According to MN12-SX, NaGaSeTe (space group I212121) has a calculated Eg of 2.6 eV.
At the CAM-B3LYP+SOC level, ordered Ba0.25Ca0.75O (space group #123) shows a calculated Eg of 6.4 eV.
According to r2SCAN, GaSb (space group Pa-3) has a calculated Eg of 0.0 eV. Experimentally, GaSb (zinc blende, F-43m) has a band gap of 0.73 eV (300 K, direct).
According to HSE06, Li2GaBS4 (space group #82) has a calculated Eg of 4.0 eV.
According to GW (G0W0@PBE), sodium niobium sulfide (NaNbS2) (space group #194) has a calculated Eg of 1.0 eV.
At the HSE06 level, VRuF6 (space group R-3) (remark: doubtful) shows a calculated Eg of 2.0 eV.
At the PBEsol level, the V-Pd compound V5Pd (space group #65) (keeping the Nb5Pd lattice) shows a calculated Eg of 0.0 eV.
According to HSE06, InGaAsP (space group #115) ([001] axis strained uniaxially by +1.5%) has a calculated Eg of 1.1 eV.